Calculated properties

At the DFT-HSE06 level, the (11-20) surface of CuGePSe [R3m] (13.4 Å film) (remark: doubtful) shows a calculated band gap of 0.41 eV.
At the DFT-r2SCAN level, a (11-20) slab of KCdSbCl6 [P312, #149] (d_slab = 13.7 Å) shows a surface energy γ of 0.15 J m-2.
According to DFT-PBEsol, a (10-10) slab of Sc3MnAl3Si2 [P-62m, #189] (d_slab = 5.7 Å) (remark: not the ground state) has a magnetization M of 0.16 μB per atom.
According to r²SCAN+rVV10, Si substituting for Al in ZrPt3Al2 [P63/mmc] (1 in 12) has a substitution energy of 0.92 eV.
At the DFT-r2SCAN level, Ti3Zr2C2N3 [C2/m, #12] shows a ΔEf of -1.60 eV per atom.
According to DFT-r2SCAN, the neutral titanium vacancy (V_Ti) (next to 4 C and 2 O) in Ti4C3O [Cmmm, #65] (32-atom cell, μi = μi(pure element)) has an E_form of 4.98 eV.
According to DFT-r2SCAN, Cr substituting for Y in YVO4 [I41/amd] (1 in 8) has a unit-cell edge length a of 7.036 Å, a c-axis length of 6.316 Å, an average distance from the dopant site to its 8 nearest neighbors of 2.275 Å and a relative change in volume per atom of -2.084 %.
At the PET-OMAD-S (machine-learned potential) level, Ca2RhAl [R3m] shows a c44 of 9.41 GPa, a Poisson's ratio (Hill) of 0.331, a longitudinal sound velocity vl (polycrystalline) of 3.940 km/s, a transverse sound velocity vt of the polycrystalline aggregate of 1.980 km/s and a θD^el of 216.7 K.
According to HSE12s, a (010) slab of VMo3 [Immm, #71] (d_slab = 6.5 Å) (remark: doubtful) has a near-Fermi-level density of states (DOS, window half-width ≈ 0.2 eV) of 0.820 states/eV per atom.
According to BEEF-vdW, barium substituting for cesium (Ba_Cs) in CsKCl2F2 [I4mm, #107] (1 in every 5 substituted) (remark: doubtful: it includes the strain energy of another functional's geometry) has a substitution energy of -3.69 eV.
According to DFT-r2SCAN, a neutral arsenic antisite on the rhodium site (As_Rh) in ZrRhAs [F-43m, #216] (24-atom supercell) has a calculated largest Eg near the Fermi energy of 0.457 eV and a calculated HOMO-LUMO gap of 0.457 eV.
According to HSE12, ScSi [Pnma, #62] has a near-Fermi-level density of states (DOS, window half-width ≈ 0.4 eV) of 0.312 states/eV per atom.